Calculated properties

At the PBEsol level, S_{Se} in tetragonal GaLa5Se4 (#87) (1 of 12 replaced) shows a DOS within ~0.4 eV of EF of 0.515 states/eV per atom.
At the r²SCAN level, B_{C} (next to 4 Ge) in monoclinic Ge6Si5C3 (#8) (1 of 6 replaced) shows a DOS within ~0.4 eV of EF of 0.092 states/eV per atom.
According to r²SCAN, Ba6GaSb2 (P-62m) has a DOS within ~0.4 eV of EF of 0.945 states/eV per atom.
At the vdW-DF-cx level, Zr2InN (P63/mmc) shows a DOS within ~0.4 eV of EF of 0.400 states/eV per atom.
According to r²SCAN, hexagonal Cr6TiP4 (#187) has a DOS within ~0.4 eV of EF of 0.932 states/eV per atom.
At the GAM level, neutral He_{i} in hexagonal Bi2Ta3S6 (#193) (44-atom host supercell) shows a DOS within ~0.4 eV of EF of 0.372 states/eV per atom.
At the MGGAC level, As substituting for P (next to 3 Pd) in La2PtPdP2 (P-6m2) (1 in 8) shows a DOS within ~0.4 eV of EF of 0.376 states/eV per atom.
At the r2SCAN-L level, tetragonal SnIrRuTi (#119) shows a DOS within ~0.4 eV of EF of 0.359 states/eV per atom.